Simulation summary

Crystal; Case; Functional; Remark; Quadrupole coupling C_Q of ²H [MHz]; Field-gradient asymmetry η
amorphous Ga-Zn-O with Ga:Zn = 2:1; "H atom (of a hydroxyl; nearest O at 1.048 and 1.45 Å; its O has Ga at 1.89 Å (which has 4 O), Ga at 1.89 Å (4 O)) at interstitial H (charge +1; as a hydroxyl; nearest metals Ga at 2.2 Å, Ga at 2.3 Å, Ga at 2.6 Å, Ga at 2.8 Å and Ga at 3.4 Å)"; r2SCAN; "such values missed their lab check, which had only other elements; a learned potential made the glass"; 0.108; 0.26
amorphous InGaZnO4 of low density (5.24 g/cm³); "H atom (of a hydroxyl; nearest O at 0.967 and 2.37 Å; its O has Zn at 1.98 Å (which has 4 O), In at 2.15 Å (5 O), In at 2.31 Å (4 O)) at interstitial H (charge -1; as a hydroxyl; nearest metals Zn at 2.5 Å, In at 2.7 Å, In at 2.7 Å, Zn at 3.1 Å and In at 3.3 Å)"; r2SCAN; "such values missed their lab check, which had only other elements; a learned potential made the glass; it may ionize in a larger cell; metals trap two of the electrons, and in HSE06 such forms are almost never as stable as charge +1; includes a lasting rearrangement of the glass"; 0.296; 0.00